Calculated properties

Crystal	Case	Functional	Remark	Harmonic vibrational frequency of the guest's highest mode with the glass atoms frozen [cm⁻¹]	2nd highest harmonic vibrational wavenumber of the guest in the rigid glass [cm⁻¹]	ω<sub>harm</sub> of the guest (3rd highest mode, fixed host) [cm⁻¹]	Harmonic vibrational frequency of the guest's 4th highest mode with the glass atoms frozen [cm⁻¹]	Harmonic vibrational frequency of the guest's 5th highest mode with the glass atoms frozen [cm⁻¹]	Harmonic vibrational frequency of the guest's 6th highest mode with the glass atoms frozen [cm⁻¹]
amorphous GeSe2	one HF molecule, at one cell's lowest site, centred 2.66 Å from the nearest atom of the undisturbed glass, closest contact H to Se 2.13 Å, at rest	r2SCAN+rVV10	a learned potential made the glass	3200	640	630	210	130	110